{"compound": "beta-Al9Mn3Si", "system": "substitutional cadmium on the aluminum site (13-fold site), substituted fraction x = 1/18", "method": "r2SCAN+rVV10", "remark": "doubtful: the moment doesn't fit the electron count, so bands are partly filled on this k-mesh", "total spin magnetic moment of the cell [Bohr magnetons]": 10.77, "max. atomic spin moment ms [Bohr magnetons]": 2.120}
{"compound": "Y2S3", "space_group": "Pnma", "system": "(010) surface, 5.7 Å film", "method": "LDA", "remark": "doubtful: it includes the strain energy of another functional's geometry", "E_surf [J/m^2]": 1.15}
{"compound": "hexagonal CuBa2LiP2 (11-20)", "space_group": "P-6m2", "system": "8.6 Å thick", "method": "WC", "electron affinity (EA) [eV]": 1.52}
{"compound": "rhombohedral RhTa2C", "space_group": "R-3m", "system": "neutral vacancy on the carbon sublattice, 28-atom supercell, referenced to the pure elements", "method": "PBEsol", "formation energy [eV]": 2.46}